First-principles data

Within r2SCAN+SOC, Rh(0001) [R-3m] (6.5 Å thin film) is found to have a density of states within about 0.2 eV of the Fermi level of 1.566 states/eV per atom.